| compound | symmetry | case | theory | result |
|---|---|---|---|---|
| Si₈CGe₇ | Pm | Ga incorporated on the Si sublattice (site 4 of 8), doped with 6.25% gallium | r2SCAN | unit cell dimension a 6.635 Å; length of lattice vector b 3.814 Å; unit-cell edge length c 12.73 Å; avg. dopant–NN distance (4 neighbors) 2.419 Å; change in cell volume per atom 0.355 % |
| RuLaK₂O₆ | Fm-3m | Ba incorporated on the K sublattice, 1 out of 6 | r2SCAN | unit cell dimension a 8.497 Å; avg. dopant–NN distance (12 neighbors) 2.971 Å; change in cell volume per atom 0.325 % |
| Bi₃AuPd₁₂ | P4/mmm | Zn incorporated on the Pd sublattice (site 2 of 5), 1 out of 24 | r2SCAN | unit cell dimension a 4.115 Å; unit-cell edge length c 15.91 Å; avg. dopant–NN distance (12 neighbors) 2.849 Å; change in cell volume per atom 0.218 % |
| RuP₃ | P-1 | Sn incorporated on the P sublattice (site 4 of 6), 1 out of 36 | r2SCAN | unit cell dimension a 5.916 Å; length of lattice vector b 6.002 Å; unit-cell edge length c 8.146 Å; avg. dopant–NN distance (4 neighbors) 2.450 Å; change in cell volume per atom 1.698 % |
| BiSn₂Ag | P2₁/m | In incorporated on the Sn sublattice, 1 out of 12 | PBEsol | unit cell dimension a 4.211 Å; length of lattice vector b 8.543 Å; unit-cell edge length c 5.939 Å; avg. dopant–NN distance (12 neighbors) 3.300 Å; change in cell volume per atom -0.240 % |
| PdPt₂Si₄ | R-3m | Ag incorporated on the Pt sublattice, 1 out of 8 | r2SCAN | unit cell dimension a 3.865 Å; unit-cell edge length c 26.05 Å; avg. dopant–NN distance (8 neighbors) 2.581 Å; change in cell volume per atom 0.824 % |
| WU₂ | I4/mmm | - | r2SCAN | unit cell dimension a 3.423 Å; unit-cell edge length c 9.666 Å; mass density 19.35 g/cm^3; average nearest-neighbor distance 2.838 Å; minimum atomic pair distance r_min 2.764 Å |
| Tl₂MgSiSe₄ | I-42m | Bi incorporated on the Se sublattice, 1 out of 16 | r2SCAN | unit cell dimension a 8.161 Å; unit-cell edge length c 6.588 Å; avg. dopant–NN distance (2 neighbors) 2.808 Å; change in cell volume per atom 1.518 % |
| TiPb₃O₅ | P2₁ | - | r2SCAN | unit cell dimension a 5.460 Å; length of lattice vector b 10.56 Å; unit-cell edge length c 5.650 Å |
| SnPd₆Nb | P4/mmm | - | r2SCAN | unit cell dimension a 3.969 Å; unit-cell edge length c 7.984 Å |
| Ta₄C₂SbAs | P-6m2 | Si incorporated on the As sublattice, 1 out of 4 | r2SCAN | unit cell dimension a 3.342 Å; unit-cell edge length c 12.34 Å; avg. dopant–NN distance (6 neighbors) 2.627 Å; change in cell volume per atom -0.445 % |
| PdKRbBr₄ | Pmmm | - | r2SCAN | unit cell dimension a 4.408 Å; length of lattice vector b 7.438 Å; unit-cell edge length c 7.658 Å |